{"formula": "RuRh", "sg": "R-3m, no. 166", "case": "(11-20) surface, 8.0 Å slab", "xc": "GGA-PBEsol", "work function [eV]": 4.5}
{"formula": "rutile VO2", "sg": "P42/mnm", "case": "(001) surface, 7.0 Å film", "xc": "vdW-DF-cx", "work function [eV]": 4.6, "experiment": "VO2 (P21/c): work function 4.81 eV"}
{"formula": "AlBAs2", "sg": "R3m, no. 160", "case": "(11-20) surface, 5.6 Å slab", "xc": "PBEsol+D3(BJ)", "work function [eV]": 4.9}
{"formula": "TiNbO4", "sg": "Cmmm, no. 65", "case": "(010) surface, 6.8 Å slab", "xc": "GGA-PBEsol", "work function [eV]": 4.2}